When Ge on Si's site next to interstitial N in diamond cubic Si (Fd-3m) (net spin 0 μB at charge +1 and 1 μB at charge 0) is calculated with HSE06, the mass-weighted displacement ΔQ between the charge states (+1/0) is 2.21 amu^½ Å and the largest displacement of an atom between the charge states (+1/0) is 0.39 Å.
When C-site Zr (Zr_C) in 3C-SiC (No. 216) (neutral charge state, relaxed off-site Zr, interstitial-vacancy-like configuration) is calculated with PBEsol (partly with r²SCAN force constants) + T-matrix (remark: not checked against measurements; from a small supercell, whose images affect the defect strongly), the lowest resonant phonon-scattering frequency (sharp or broad, from the scattering phase shifts) is 2.8 THz.
When Zn on Al's site next to Zn on Al's site in wurtzite AlN (P63mc) (in its lowest form at each charge) is calculated with r2SCAN (remark: the spin is unsure; not checked against measurements), the relaxation volume (charge +1, Fermi level at the valence band top) is 6.6 Å³, the relaxation volume (charge +1, Fermi level at the conduction band bottom) is 13.4 Å³, the slope of the formation energy with tensile biaxial strain in the (001) plane (charge +1, Fermi level at the valence band top) is -114 meV/%, the slope of the formation energy with tensile strain under uniaxial stress along [100] (charge +1, Fermi level at the valence band top, minimum over orientations) is -66 meV/% and the slope of the formation energy with tensile strain under uniaxial stress along [100] (charge +1, Fermi level at the valence band top, maximum over orientations) is 10 meV/%.
We ran LC-ωPBE-D3(BJ)/SMD//B3LYP-D4 on the aqueous cleavage of the Si-P bond of SiH2(OH)-PH2 (a cluster model of phosphorus-doped silicon) by acid hydrolysis with H3O⁺ (extra explicit H2O: 3, etchant: 1 mol/L, pathway: direct, no adduct) (remark: this method missed its lab check; the change with temperature is unreliable; probably too high, as the hydronium must stay beside the bond) and found that its log10 of the Eyring rate per bond in s⁻¹ (80 °C, 1 mol/L of etchant) is 0.9 and its log10 of the Eyring rate per bond in s⁻¹ (160 °C, 1 mol/L of etchant) is 1.5.
When a gain peak (mostly the antisymmetric deformation of CH3 bonded to three Mo) in the infrared difference spectrum (after less before, reacting groups only, field normal to the surface, 20 cm-1 line width) of the step AlMe2(OiPr) → AlMe(OiPr)* + Me* on bare Mo(110) surface (1.1 nm² surface cell) is calculated with r²SCAN+rVV10 (remark: such values missed their lab check in r2SCAN+rVV10; the product may have lower forms), the harmonic wavenumber is 1294 cm-1.
We ran HSE06 on an O atom (bonded to 2 Si at 1.62 to 1.64 Å with an angle of 133°; 2.6 Å from the defect's centre; 1.5 Å into the amorphous SiO2 from the interface) at interstitial H (charge 0; spin moment 1 μB; 0.1 Å into the Si from the interface) in a stack of Si(001)–SiO2 interface model 2 (remark: one small model of the interface) and found that its intrinsic-atomic-orbital (IAO) charge of O (ground state) is -0.91 e.
When gaseous Nb(NH2)3Cl2 is calculated with ωB97X-D3(BJ), the dipole moment is 4.93 D.
We ran transition-state theory on HSE06-D3(BJ)//r²SCAN+rVV10 on the reaction O-AlMeCl* + H2O2 → O-AlCl(OMe)* + H2O (oxidant's insertion; following O-H* + AlMe2Cl → O-AlMeCl* + CH4; the grafted Al is bonded to one O and one OH of the surface) on α-cristobalite SiO2(101) with 4.9 single silanols per nm² (1.63 nm² cell) (remark: not checked against measurements; a higher saddle may lie on the way) and found that its log10 of the rate of crossing the barrier in s⁻¹ (from the gas at 1 Torr, per free site, 100 °C) is -9.8, its log10 of the rate of crossing the barrier in s⁻¹ (from the gas at 1 Torr, per free site, 200 °C) is -7.5, its log10 of the rate of crossing the barrier in s⁻¹ (from the gas at 1 Torr, per free site, 300 °C) is -5.9, its log10 of the rate of crossing the barrier in s⁻¹ (from the gas at 1 Torr, per free site, 400 °C) is -4.8, its log10 of the rate constant of crossing the barrier in s⁻¹ (from the adsorbed state, 100 °C) is -8.8 and its log10 of the rate constant of crossing the barrier in s⁻¹ (from the adsorbed state, 200 °C) is -4.2.
When InAs (F-43m) (in tension along [210], other stresses relaxed) is calculated with RPBE (remark: the same calculation in r2SCAN missed its lab check), the ideal tensile strength (first peak of the true stress) is 8.50 GPa.
We ran HSE06-D3(BJ)//r²SCAN+rVV10 on the reaction O-H* + Si2Cl6 → O-Si(SiCl3)Cl2* + HCl (first ligand exchange; SiCl3 = trichlorosilyl) on OH-terminated amorphous HfO2 (6.7 OH nm⁻²) (cell area 1.19 nm²) (remark: one patch of a glass that a learned potential made) and found that its calculated gap of the thin slab with its surface states (before the step) is 5.28 eV, its highest occupied level of the slab (before the step, relative to vacuum) is -6.39 eV and its lowest unoccupied level of the slab (before the step, relative to vacuum) is -1.11 eV.
We ran PBEsol ΔSCF on r²SCAN+rVV10 geometries on a Cl atom (bonded to Al; accepting 2 H bonds from N; one of 3 alike) of intact adsorbed AlCl3 on TiN(111), with a full layer of NH in the places of the next N (coverage 1.08 per nm²) (remark: not checked against measurements; an idealized termination; a bond of the surface opens) and found that its core-level Cl 2p3/2 binding-energy shift (relative to Cl bonded to Al in gaseous AlCl3, after adding the adsorbate-free surface's work function) is -4.74 eV.
When an O atom (bonded to 3 Ga; to 4 Ga without the defect; 2.36 Å from the defect) at an O vacancy (charge 0; the missing O was bonded to 3 Ga; nearest metals Ga at 1.6 Å, Ga at 1.7 Å, Ga at 1.8 Å, Ga at 3.2 Å and Ga at 3.4 Å) in amorphous Ga2O3 is calculated with HSE06 on r²SCAN geometries (remark: such values missed their lab check; a learned potential made the glass), the quadrupole coupling C_Q of ¹⁷O is 3.07 MHz.
We ran r2SCAN on ruthenium impurity at the CSL Σ9 (221)[1-10] symmetric tilt boundary in fcc rhodium (solute on the Rh site 0.6 Å away from the interface plane, boundary area of 0.87 nm² per solute atom) (remark: this method missed its lab check) and found that its segregation energy from a substitutional site in bulk Rh (negative if bound) is -0.01 eV.
When a shorted metal-ferroelectric-metal structure of Pca2_1 Hf0.5Zr0.5O2(001) with Ti-terminated TiN(111) as top and bottom electrodes (8 cation planes thick, ordered alloy, rock-salt TiN strained to fit the film, abrupt single-domain model, polarization counted from cubic fluorite, with Y in place of all the outermost cations and 1/2 O removed for each outermost cation at its top interface, polarized away from the top interface) is calculated with spin-polarized r²SCAN+rVV10 on geometries relaxed without spin (remark: the same calculation in HSE06 missed its lab check; the film became distorted at an interface), the electron barrier (interface that the polarization points away from) is 1.84 eV, the electron barrier (interface that the polarization points toward) is 0.37 eV, the hole barrier (interface that the polarization points away from) is 2.74 eV and the hole barrier (interface that the polarization points toward) is 4.21 eV.
We ran B2GP-PLYP-D3(BJ)//ωB97X-D3(BJ) on gaseous Cr(CO)4(PMe3)⁺ (quartet, cation of: tetracarbonyl(trimethylphosphine)chromium) (remark: a ground state's spin is unsure; spin-contaminated) and found that its electronic energy of the doublet relative to the quartet is -0.46 eV.
When a Ga atom (bonded to 4 O at 1.82 to 1.96 Å) in amorphous In-Ga oxide (In:Ga = 1:2) (defect-free, quenched sample 6) is calculated with HSE06 on r²SCAN geometries (remark: such values missed their lab check; a learned potential made the glass; the sign means little, as η is near 1), the quadrupole coupling C_Q of ⁷¹Ga is 33.1 MHz.